Simulation summary

## RbK2P [Fm-3m]
r2SCAN meta-GGA results
theoretical Eg: 1.52 eV

## La2OSeF2 [R-3m]
DFT (PBEsol) results
E_form: -3.46 eV atom⁻¹

## FeB [Cmcm], +6.75% shear strain between [100] and [001]
HSE12s results
total magnetic moment per atom: 1.52 μB per atom
measured: unstrained FeB (FeB type, Pnma): saturation moment per atom 0.56 μB (bulk magnetic measurements)

## Sc6Si2GeSe3 [C2/m]
r2SCAN meta-GGA results
average bond length from Ge to its 6 closest atoms: 2.703 Å
average bond length from Si to its 6 closest atoms: 2.692 Å

## LuSi [Cmcm], same cell size and shape as HfSi
HSE06 hybrid DFT results
density of states within about 0.2 eV of the Fermi energy: 0.417 states/eV per atom

## MgGa2SiN4 [I-42m]
evGW0@r2SCAN results
theoretical Eg: 4.78 eV

## AgBiS2 [P-4m2], on the lattice of AgInS2
DFT (PBEsol) results
remark: without LO-TO splitting
highest phonon wavenumber at q = 0 (without LO–TO splitting): 311 cm-1

## CaRuCdH6 [Cm]
MVS results
remark: doubtful
me*: 0.71 m_0

## Ta5Zn [P-62m]
DFT (PBEsol) results
mean atomic volume: 17.4 Å^3/atom

## RhInBr6 [C2]
HSE06+D3 results
mean atomic volume: 29.7 Å^3/atom

## Mg2Cu3As [R-3m]
vdW-DF-cx results
E_form: -0.16 eV atom⁻¹

## CsMgInBr2Cl4 [C2]
DFT (PBEsol) results
elastic-constant Debye temperature TD: 141.0 K

## MgCdSeS [I41md]
DFT-LDA results
mh* (harmonic average over directions): 0.384 m_0
highest phonon frequency at q = 0 for the cell used in the calculation: 276.5 cm-1
polycrystalline shear modulus in the Voigt-Reuss-Hill approximation: 44.33 GPa
Hill-averaged Young's modulus: 112.4 GPa
excess enthalpy over a mechanical mixture of I41/amd MgCdS2 and I41/amd MgCdSe2: 10.96 meV atom⁻¹
Hill-averaged Poisson ratio: 0.267

## Ta2WAl3 [R-3m]
r2SCAN+SOC results
theoretical Eg: 0.00 eV

## Cd2Zn4S3Se3 [P3m1]
mTASK results
theoretical Eg: 2.41 eV

## V4NbC4 [I4/m]
GFN1-xTB (tight binding) results
polycrystalline shear modulus in the Voigt-Reuss-Hill approximation: 100.7 GPa
Hill-averaged Young's modulus: 256.2 GPa
elastic stiffness constant C11: 363.8 GPa
elastic stiffness constant C12: 102.7 GPa
elastic stiffness constant C13: 94.73 GPa
elastic stiffness constant C33: 380.0 GPa

## α-O [C2/m]
r2SCAN+D3(BJ) results
total magnetic moment per atom: 1.00 μB per atom

## Ag2HgSbTe4 [I-42m]
PET-OMAD-S (machine-learned potential) results
bulk modulus K: 40 GPa

## SnMgSe2 [P63mc], +0.8% strain applied along the [1-100] axis
rVV10 results
mean atomic volume: 29.4 Å^3/atom

## YZnSn2 [P4/nmm]
HSE06 hybrid DFT results
theoretical Eg: 0.00 eV

## Cd5MgSSe5 [R3]
PET-MAD-S 1.6 (machine-learned potential) results
polycrystalline shear modulus in the Voigt-Reuss-Hill approximation: 14.30 GPa
Hill-averaged Young's modulus: 39.14 GPa
elastic stiffness constant C11: 72.02 GPa
elastic stiffness constant C12: 41.80 GPa
elastic stiffness constant C13: 35.58 GPa
elastic stiffness constant C33: 78.65 GPa

## Na2HgSiS4 [I-42m], -4.5% strain applied along the [110] axis
HISS results
min. optical phonon freq. at Γ (imag. as negative): 44.86 cm-1

## SrMgO2 [P4/nmm]
DFT (PBEsol) results
theoretical direct band gap: 3.372 eV

## 2H delafossite CuAlO2
HSE06 hybrid DFT results
theoretical direct band gap: 4.111 eV